Calculated properties

According to MACE-MPA-0 (machine-learned potential), neutral interstitial N in NpAl$_2$ (space group Fd$\bar{3}$m, cubic) (24-atom cell, Np-rich) has a formation enthalpy of -1.3 eV. At the PBEsol+D3 level, a neutral O vacancy (site 4 of 4) in Lu2Si2O7 (space group P41212) (44-atom cell, from the pure elements) (remark: doubtful: it includes the strain energy of another functional's geometry) shows a formation enthalpy of 5.9 eV. At the DFT (PBEsol) level, a neutral S vacancy (3-fold site) in CaSn2S4 (space group Ama2) (28-atom cell, from the pure elements) shows a formation enthalpy of 1.1 eV. At the DFT (PBEsol) level, a neutral Sb vacancy in Ba$_2$Zn$_2$AsSbF$_2$ (space group P4mm, tetragonal) (32-atom cell, from the pure elements) shows a formation enthalpy of 1.9 eV.